Computed values

| crystal | symmetry | theory | remark | formation energy from the elements [eV atom⁻¹] |
|---|---|---|---|---|
| AgTe3 | R3m | AM05 | - | 0.13 |
| ordered K0.5Li0.5O | P6_3/mmc | MACE-MPA-0+D3(BJ) (machine-learned potential) | - | -1.14 |
| MoWTe4 | P-3m1 | LDA | doubtful: it includes the strain energy of another functional's geometry | -0.19 |
| MgAl2ZrO6 | R32 | MACE-MPA-0 (machine-learned potential) | - | -3.08 |
| Nb2RuNiSi2 | R-3m | vdW-DF-cx | - | -0.11 |
| Pb3SiGe4 | P3m1 | PBEsol | - | 0.29 |
| TaMoTe4 | P-6m2 | rev-vdW-DF2 | - | -0.28 |
| TaNbN2 | P-6 | PBEsol | - | -1.34 |